{"formula": "hcp holmium", "xc": "AM05", "remark": "4f moments left out", "spin moment of Ho [μB]": 0.00, "lab value": "ordered moment 9.5 μB (hexagonal, for Ho, neutron diffraction)"}